## NiYP₂ [Pnma]
r²SCAN results
largest atomic moment: 0.07 μB
magnetisation: 0.02 T
size of the spin polarisation at Fermi level: 4 %

## Mg4CdSe5 [R3m]
HSE06 results
theoretical band gap: 2.64 eV

## VCr₃MgS₈ [R3m]
HSE06 results
magnetic moment: 0.69 μB per atom

## (303̄1)-oriented PtLi₂ surface [P6/mmm]
r²SCAN results
surface energy: 0.93 J/m²

## VAlO₃ [R3̄]
HSE06 results
formation energy: -2.94 eV per atom

## Pt₃CoO₆ [Cmmm]
r2SCAN+U results
bulk modulus: 221 GPa

## (111)-oriented GaNi₆La₁₂ surface [Im3̄], spin-paired calculation
r²SCAN results
work function: 2.87 eV

## CsPO₂F₂ [Pnma]
r²SCAN results
density: 3.39 g/cm³
energy above competing phases: -3 meV/atom
cohesive energy: 4.63 eV/atom

## Sc2Al [P63/mmc], (10-13) surface
r²SCAN results
work function: 3.45 eV

## (301)-oriented Fe₃B₂ surface [P4/mbm]
r²SCAN results
work function: 4.78 eV

## KSn3As3 [Pnma]
r2SCAN+rVV10 results
volume: 29.0 Å³ per atom

## AlIn₂Pd₅ [Pbam]
r²SCAN results
formation energy: -0.67 eV per atom

## Bi₂OSe₂ [P4/nmm]
vdW-DF3-opt2 results
formation energy: -0.70 eV per atom

## Cs3Bi [Fm-3m], (111) surface
r²SCAN results
ionization energy: 1.65 eV
experiment: Cs3Bi (phase not stated): ionisation energy = 2 eV (sum of gap and electron affinity)

## Cr₂SiO₄ [Fddd]
HSE06 results
magnetic moment: 0.00 μB per atom

## (010)-oriented ZrAsS surface [Immm]
r2SCAN+rVV10 results
surface energy: 0.96 J/m²